Computed values

Crystal & Space group & System & Theory & Result \\
\hline
CrPS₄ (chromium phosphorus tetrasulfide) & - & 2D slab & DFT (LDA) & ionisation energy 5.6 eV \\
FeAuNi₂ & Pmma, no. 51 & - & AM05 & net magnetization 1.1 μB per atom \\
In₈N₅P₃ & P3m1, no. 156 & under biaxial strain of +3% in the (0001) plane & DFT-PBE & V/N 20 Å^3/atom \\
InF (indium(I) fluoride) & - & 2D slab & DFT-r2SCAN & CBM depth below vacuum 3.0 eV \\